Compound  Space group  Method  Remark  Formation energy [eV per atom]  experimental value
PbHg2MgTe4  I-4, No. 82  MACE-MPA-0 (machine-learned potential)  -  -0.34  -
NiZnAs  F-43m  HSE06  doubtful: it includes the strain energy of another functional's geometry  -0.29  -
Zr6AuGa  Pm-3, No. 200  HSE06  doubtful: it includes the strain energy of another functional's geometry  -0.34  -
HfCuZn4  P6/mmm  HSE06  doubtful: it includes the strain energy of another functional's geometry  -0.11  -
AgZnGe  F-43m, No. 216  HSE06  -  0.21  -
InSbSnS  R3m, No. 160  PBEsol  -  -0.20  -
LuBi2O4Cl  P4/mmm, No. 123  HSE06  -  -2.04  -
ordered HfS2Br1.5Cl0.5  P1, No. 1  SCAN  doubtful: it includes the strain energy of another functional's geometry  -1.44  -
Mg4Pt3AuGa2  C2, No. 5  PBEsol  -  -0.69  -
lutetium(III) selenide  R-3c, No. 167  r2SCAN  -  -2.07  -
ZrCo3B  Pm-3m  BEEF-vdW  -  -0.38  -
Ca3Zn3S5Se  P3m1  LDA  doubtful: it includes the strain energy of another functional's geometry  -1.30  -
TiGaAl2  I4/mmm  PET-OMat-S (machine-learned potential)  -  -0.40  -
Cd3Hg3S2Se4  P1  r2SCAN  -  -0.51  -
ZnIn2GeO6  R3, No. 146  RPA@r²SCAN  -  -1.82  -
ZrNbRuC  P63mc, No. 186  HSE06  -  -0.52  -
Rb2Fe3IrAs4  C222, No. 21  PBEsol  doubtful  -0.34  -
BaHOI  P63mc  r²SCAN+D3(BJ)  -  -2.15  -
KYIn2Br6  R3, No. 146  PET-OMat-S (machine-learned potential)  -  -1.54  -
LiOsF6  R-3, No. 148  LDA  doubtful: it relaxed to a cell whose proportions differ from the given one's by over 8%  -2.35  -
Na2LiAlH6  Fm-3m  SevenNet-l3i5 (machine-learned potential)  -  -0.21  -
Mg2Hg3Zn3Te8  P3m1  PET-OMAD-S+D3(BJ) (machine-learned potential)  -  -0.30  -
ZrNbN2  P-6, No. 174  HSE06  doubtful: it includes the strain energy of another functional's geometry  -1.41  -
SrPbMg2O2S2  P3m1, No. 156  rVV10  -  -1.95  -
HfPtGe  Pnma, No. 62  PBEsol  -  -0.96  -
lithium metaborate  C2/c, No. 15  MACE-MPA-0+D3(BJ) (machine-learned potential)  -  -2.48  LiBO2 (monoclinic, P21/c): formation enthalpy -1018 kJ/mol
HfTaInAl  P4mm, No. 99  HSE06  -  -0.19  -
TiIrCu2  P4/mmm  PBEsol  -  -0.30  -
Fe3Ge  Pm-3n  PBEsol  -  -0.12  -
half-Heusler TiIrSb  F-43m, No. 216  HSE06  -  -1.06  -
GaSc2Au  Fm-3m, No. 225  LDA  -  -0.76  -
Ti6AuPd  Pm-3, No. 200  r²SCAN+SOC  -  -0.39  -